Simulation summary

At the HSE06 on r2SCAN geometries level, an O atom (bonded to 1 In, 1 Ga and 1 Zn; 3.88 Å from the defect) at an O vacancy holding one H (charge +1; as H on metal; the missing O was bonded to 1 In and 2 Zn; nearest metals Zn at 1.8 Å, In at 2.0 Å, Zn at 2.6 Å, Zn at 3.4 Å and Zn at 3.4 Å) in amorphous multicomponent oxide with In, Ga and Zn cations in a mole ratio of 2:1:3 (remark: such values missed their lab check; a learned potential made the glass) shows a ¹⁷O C_Q of 5.09 MHz. According to HSE06 on r2SCAN geometries, an O atom (bonded to 3 In and 1 Ga; 2.40 Å from the defect) at an O vacancy (charge 0; the missing O was bonded to 2 In, 1 Ga and 1 Zn; nearest metals Ga at 1.5 Å, In at 2.1 Å, In at 2.6 Å, Zn at 2.9 Å and Zn at 3.0 Å) in amorphous In-Ga-Zn oxide (In:Ga:Zn = 3:2:1) (remark: such values missed their lab check; a learned potential made the glass) has a ¹⁷O C_Q of -2.33 MHz. According to LAK on r2SCAN geometries, an O atom (bonded to 2 Ga and 1 Zn; to 3 Ga without the defect; 3.20 Å from the defect) at an O vacancy with one H 3.9 Å away (charge -1; as H on metal; the missing O was bonded to 1 In, 2 Ga and 1 Zn; the metals nearest to the vacant site are Zn at 1.5 Å, Ga at 1.8 Å, Ga at 2.1 Å, Zn at 2.6 Å and In at 3.6 Å) in amorphous multicomponent oxide with In, Ga and Zn cations in a mole ratio of 2:3:1 (remark: such values missed their lab check; a learned potential made the glass; metals trap two of the electrons, and in HSE06 such forms are almost never as stable as charge +1; the sign means little, as η is near 1) has a ¹⁷O C_Q of 4.34 MHz. According to LAK on r2SCAN geometries, an O atom (bonded to 2 In and 2 Zn; 3.36 Å from the defect) at an O vacancy with one H 2.5 Å away (charge -1; as H on metal; the missing O was bonded to 2 In and 2 Zn; the metals nearest to the vacant site are In at 1.7 Å, Zn at 1.8 Å, In at 2.1 Å, Zn at 2.3 Å and Ga at 3.4 Å) in reduced-density amorphous InGaZnO₄ (ρ = 5.24 g cm⁻³) (remark: such values missed their lab check; a learned potential made the glass; it may ionize in a larger cell; metals trap two of the electrons, and in HSE06 such forms are almost never as stable as charge +1) has a ¹⁷O C_Q of 1.84 MHz.